Q: What does PBEsol on HSE06 geometries give for a vacancy of In in zinc-blende InP in F-43m (charge 0, spin 1/2, about Cs symmetry, nucleus: P with 4 In at 2.54 to 2.60 Å, 2.6 Å from the atom with the most spin, mean of 2 alike) (remark: a lower, rearranged state exists; the state is in doubt; the isotropic part lacks core polarization; in a test radical the isotropic part was over 25% off the all-electron value)?
A: The isotropic ³¹P hyperfine coupling a is 160 MHz and the axial ³¹P hyperfine coupling b (A∥ = a + 2b) is 14.2 MHz.